Simulation summary

tetragonal Cu<sub>2</sub>GaAlS<sub>4</sub> [I-4, tetragonal]
functional: hybrid DFT (HSE06)
calculated least direct gap: 2.61 eV

cubic BAs [F-43m]
functional: HSEsol
calculated least direct gap: 4.11 eV
density: 5.32 g/cm³
energy above competing phases: -9 meV/atom
experimental value: smallest direct gap = 4.12 eV (298 K, ellipsometry), density = 5.22 g/cm³ (zincblende, 300 K)

tetragonal Li<sub>2</sub>CaGeO<sub>4</sub> [I-42m, tetragonal]
functional: hybrid DFT (HSE06)
calculated least direct gap: 6.23 eV
density: 3.63 g/cm³
energy above competing phases: -4 meV/atom

hexagonal NaAlPH [P6<sub>3</sub>mc, hexagonal]
functional: hybrid DFT (HSE06)
calculated least direct gap: 3.79 eV

orthorhombic As<sub>2</sub>S<sub>5</sub> [Fdd2, orthorhombic]
functional: hybrid DFT (HSE06)
calculated least direct gap: 3.10 eV

monoclinic SrV<sub>4</sub>O<sub>8</sub> [C2/m, monoclinic]
functional: hybrid DFT (HSE06)
calculated least direct gap: 1.95 eV
density: 3.93 g/cm³
energy above competing phases: 84 meV/atom

rhombohedral ordered Mg<sub>0.5</sub>Hg<sub>0.5</sub>O [R-3m, rhombohedral]
functional: hybrid DFT (HSE06)
calculated least direct gap: 3.68 eV

triclinic ZnCr<sub>2</sub>F<sub>12</sub> [P-1, triclinic]
functional: hybrid DFT (HSE06)
calculated least direct gap: 2.80 eV